Calculated properties

Q: What does r2SCAN give for oxygen replacing nitrogen (ON) (site 2 of 4) in ordered Sc₀.₆₂₅Al₀.₃₇₅N [P2/m] (substituted fraction x = 1/16)?
A: The substitutional energy is -2.71 eV.

Task: estimate the BEEF-vdW result for neutral silver on the gold site (AgAu) (next to 8 Au and 4 Cu) in Au₅Ag₂Cu [C2/m] (periodic cell with 32 atoms).
Answer: electronic density of states near the Fermi level (within about 0.4 eV) 0.282 states/eV per atom

Task: estimate the HSE06 result for a neutral Cd vacancy (next to 4 Te) in Cd6STe5 [C222] (24-atom cell) (remark: doubtful: the moment doesn't fit the electron count, so bands are partly filled on this k-mesh).
Answer: calculated widest band gap in the vicinity of the Fermi level 1.175 eV, calculated energy gap between occupied and unoccupied states 0.000 eV, total magnetic moment per cell 1.248 μ_B and maximum site-projected spin moment 0.249 μ_B

Q: What does HSE06+D3(BJ) give for CuZrBr₆ [C2] (remark: doubtful)?
A: The calculated widest band gap in the vicinity of the Fermi level is 1.892 eV.

Q: What does PBEsol give for a neutral missing arsenic atom (VAs) (site 2 of 5) in GaAl₅PAs₅ [Pmm2] (supercell size: 24 atoms, reference: pure elements)?
A: The defect formation enthalpy ΔH_f is 3.40 eV.

Task: estimate the r2SCAN result for a neutral W vacancy in HfWCr4 [F-43m] (24-atom cell).
Answer: average outward breathing displacement of the defect's nearest neighbours 0.000 Å and maximum host-atom displacement 0.112 Å

Task: estimate the DD-r²SCANH result for ZnInSiN₃ [Cc].
Answer: calculated VBM–CBM gap 3.22 eV

Q: What does HSE06 give for NiAuIn₂(10-10) [P-3m1] (film 14.4 angstroms in thickness) (remark: doubtful: it includes the strain energy of another functional's geometry)?
A: The surface energy σ is 0.81 J/m2.

Task: estimate the SOGGA result for neutral iron on the tin site (FeSn) in Y₃FeAl₃Sn₂ [P-62m] (supercell size: 27 atoms, reference: pure elements) (remark: doubtful: it includes the strain energy of another functional's geometry).
Answer: defect formation enthalpy ΔH_f 3.29 eV

Task: estimate the PBEsol result for yttrium replacing lanthanum (YLa) in LaAl₄ [Immm] (substituted fraction x = 1/5).
Answer: substitutional energy 0.56 eV

Q: What does r2SCAN give for gold replacing vanadium (Au_V) in scheelite-type lutetium vanadate (12.5% Au-doped) (remark: doubtful: the cell's symmetry or starting geometry may have kept it from a lower structure)?
A: The total magnetic moment per cell is 2 μ_B and the maximum site-projected spin moment is 0.458 μ_B.

Q: What does PBEsol give for a (101) film of SrNi4Sn2 (about 8 Å thick, with Pd for the outermost Ni)?
A: The avg. NN distance r_NN is 2.567 Å, the thickness between the outermost atoms is 7.859 Å and the nearest-neighbour separation between a substitutional atom and the host film is 2.479 Å.